{"formula": "the reaction Ru(C2H5)Cp(CO)2* → RuCp(CO)2* + C2H5* on Ru(0001) precovered with 10.1 O per nm²", "case": "1.59 nm² cell", "xc": "r2SCAN+rVV10//rev-vdW-DF2", "remark": "the same calculation in rev-vdW-DF2 missed its lab check on clean surfaces' barriers", "activation energy (E_a) relative to the adsorbed reactant state [eV]": 1.20}
{"formula": "Al(CH3CH(CH2)CH3)Cl* -> AlCl* + CH3CH(CH2)CH3* on D023-ZrAl3(110), Al terminated", "xc": "RPBE//rev-vdW-DF2", "activation energy (E_a) relative to the adsorbed reactant state [eV]": 0.62}
{"formula": "Al(CH3)Cl_ads → Al(CH3)_ads + Cl_ads on aluminum-terminated Ni2Al3(10-11)", "xc": "r2SCAN+rVV10//rev-vdW-DF2", "remark": "the same calculation in rev-vdW-DF2 missed its lab check; the top lies below the separated reactants or products", "activation energy (E_a) relative to the adsorbed reactant state [eV]": -0.01}
{"formula": "bond scission in adsorbed SiF2N(CH3)2 yielding SiFN(CH3)2* + F* on the Ni/Si termination of NiSi(010) (Miller indices for b < a < c)", "xc": "optB88-vdW//rev-vdW-DF2", "remark": "the same calculation in rev-vdW-DF2 missed its lab check", "activation energy (E_a) relative to the adsorbed reactant state [eV]": 0.52}
{"formula": "Ir(Me-amd)(CO)2* → Ir(CH3NC(CH3)NCH2)(CO)2* + H* over Ir(111) at 5.6 preadsorbed NH per nm²", "case": "1.61 nm² cell, Me-amd: N,N'-dimethylacetamidinate", "xc": "optB88-vdW//rev-vdW-DF2", "remark": "the same calculation in rev-vdW-DF2 missed its lab check on clean surfaces' barriers; the layer has a lower arrangement that the search missed; the layer rearranges into a higher form than its reference, and a lower one may exist; the search may have missed a lower arrangement of the layer", "activation energy (E_a) relative to the adsorbed reactant state [eV]": 0.91, "transition-state level on the energy profile, with the gas-phase reactant as zero [eV]": -1.54, "transition-state destabilisation relative to the clean surface, both energies referenced to the gas (positive = less stable) [eV]": 1.30}
{"formula": "reaction Rh(EtCp)(chd)* → Rh(cyclo[CH2CHCHCHCHCH])(EtCp)* + H* on Rh(211) precovered with 7.3 CO per nm²", "case": "1.78 nm² cell, chd: 1,3-cyclohexadiene", "xc": "rev-vdW-DF2", "remark": "this method missed its lab check on clean surfaces' barriers; the barrier may be far too high, as the path may not begin at the reactant's lowest pose; the barrier may be too low, as DFT didn't follow the whole path", "activation energy (E_a) relative to the adsorbed reactant state [eV]": 1.74, "transition-state level on the energy profile, with the gas-phase reactant as zero [eV]": -0.97}
{"formula": "Mo(N(CH3)2)4* → Mo(N(CH3)2)3* + N(CH3)2* step on Zn-covered Mo(110) (14.3 Zn atoms per nm²)", "case": "supercell area of 1.75 nm²", "xc": "RPBE//rev-vdW-DF2", "remark": "DFT didn't follow the whole path", "activation energy (E_a) relative to the adsorbed reactant state [eV]": 2.70, "transition-state level on the energy profile, with the gas-phase reactant as zero [eV]": 2.58}
{"formula": "the reaction Al(CH3CH(CH2)CH3)* → Al* + CH3CH(CH2)CH3* on Al/Ru-terminated RuAl(110)", "xc": "optB88-vdW//rev-vdW-DF2", "remark": "the same calculation in rev-vdW-DF2 missed its lab check", "activation energy (E_a) relative to the adsorbed reactant state [eV]": 0.93}
{"formula": "the reaction Co(iPr-amd)2* → Co(CH3CH(CH3)NC(CH3)NC(CH3)CH3)(iPr-amd)* + H* on Co/Si-terminated CoSi(100) precovered with 3.8 I per nm²", "case": "1.56 nm² cell, iPr-amd: N,N'-diisopropylacetamidinate", "xc": "r2SCAN+rVV10//rev-vdW-DF2", "remark": "the same calculation in rev-vdW-DF2 missed its lab check on clean surfaces' barriers; the energy of spin polarization is rev-vdW-DF2's; the program warned about an electronic state; the search may have missed a lower arrangement of the layer; the slab's lower magnetic state isn't used; may be off by tenths of an eV, from the treatment of spin; may be bound too weakly, as this method favours another spin", "activation energy (E_a) relative to the adsorbed reactant state [eV]": 0.64}
{"formula": "the reaction CHCCHCCF2* → CCCHCCF2* + H* on Al/Cu-terminated θ-CuAl2(101)", "xc": "optB88-vdW//rev-vdW-DF2", "remark": "the same calculation in rev-vdW-DF2 missed its lab check; the surface itself rearranges", "activation energy (E_a) relative to the adsorbed reactant state [eV]": 1.44, "transition-state level on the energy profile, with the gas-phase reactant as zero [eV]": -1.74}